δ-ZnCl2(100), top Zn atom (originally bonded to 4 Cl) carrying 2 tfac (the surface has 2 Cl fewer; tfac = trifluoroacetylacetonate), 1.82 nm² cell; r2SCAN+rVV10 (remark: a state may be metastable); Bader charge of the Zn atom: 1.36 e; total Bader charge of the ligands: -1.41 e; outward displacement of the Zn atom: 0.58 Å; length of the Zn atom's shortest bond to the surface: 2.33 Å; number of the Zn atom's remaining bonds to the surface: 2